DFT results

cubic TiPtCuGa (F-43m, cubic) / r2SCAN / position of the reflectivity dip 450 nm / minimum reflectance of the dip 43 %
tetragonal Y₅Zn₄Al (P4/mmm, tetragonal) / r2SCAN / calculated band gap 0.00 eV
trigonal KCdCrF₆ (P-31c, trigonal) / r²SCAN+U / calculated band gap 4.11 eV
triclinic C₂₄H₂₂Cu₂I₂N₄ (P-1, triclinic) / r²SCAN+rVV10 / mean Bader atomic volume of nitrogen 12.3 Å^3 / mean Bader atomic volume of hydrogen 6.3 Å^3 / mean Bader atomic volume of copper 17.1 Å^3 / mean Bader atomic volume of carbon 9.8 Å^3 / mean Bader atomic volume of iodine 47.6 Å^3
tetragonal CoNi₉Pt₂ (P4/mmm, tetragonal) / r2SCAN (remark: metallic, and in good metals electrons carry most of the heat) / K/μ 2.33 / longitudinal sound velocity 5.41 km/s / speed of sound (transverse waves) 2.83 km/s / average speed of sound 3.16 km/s / ΘD 418 K / lower limit of lattice thermal conductivity 1.2 W m⁻¹ K⁻¹
orthorhombic SrCu₂ZnGa (Imm2, orthorhombic) / r2SCAN / V/N 18.8 Å³/atom
cubic U₆Fe₁₆Si₇C (Fm-3m, cubic) / r2SCAN / saturation magnetisation μ_0M_s 0.61 T / Fermi-level spin polarization -36 %
monoclinic C₁₃H₁₃NO₃ (P2₁, monoclinic) / r²SCAN+rVV10 / electron effective mass for density of states calculations 8.4 m₀ / Nc at 300 K 6.1e+20 cm^-3 / energy separation between the two lowest conduction bands 0.20 eV / hole effective mass 10 m₀ / DOS effective mass m*_DOS (holes) 6.7 m₀ / effective density of states in the valence band at 300 K 4.4e+20 cm^-3
cubic YNi₄Pd (F-43m, cubic) / r2SCAN / plasma energy 3.27 eV / √⟨v_F²⟩ 2.40 ×10⁵ m/s / figure of merit ρ0λ 12.2 ×10⁻¹⁶ Ω m² / transport spin polarization Pt -10 %
Hf2ON2 (C2/c) / r2SCAN / ΔE(VB1–VB2) 0.00 eV
rhombohedral Sc₈P₃NS₃ (R-3m, rhombohedral) / r2SCAN / V/N 18.4 Å³/atom
trigonal BaSrZn₂O₂Se₂ (P3m1, trigonal) / GW (G0W0@r²SCAN) / calculated minimum vertical gap between the valence and conduction bands 3.63 eV / Z(VBM) 0.78 / quasiparticle renormalization factor Z at the CBM 0.82 / calculated fundamental gap including spin–orbit effects 3.53 eV / calculated lowest direct energy gap with spin–orbit effects 3.53 eV